compound  symmetry  theory  remark  energy relative to the I41md structure [meV/atom]
cubic ZrTe (zirconium monotelluride)  F-43m, #216  MS2  doubtful: it includes the strain energy of another functional's geometry  972.8